Simulation summary

| Compound | Symmetry | Case | Method | VBM depth below vacuum [eV] | observed |
|---|---|---|---|---|---|
| Ge | P43212 | (100) surface, ending in Ge over Ge, Ge and Ge, from the bulk band edges | r2SCAN meta-GGA | 4.91 | Ge (Fd-3m): ionisation energy 4.8 eV (photoelectric threshold) |